First-principles data

trilithium tantalate (C2/m), (001) plane strained biaxially by -1% by DFT-PBEsol (remark: without LO-TO splitting) → highest phonon wavenumber at q = 0 (without LO–TO splitting) 743 cm-1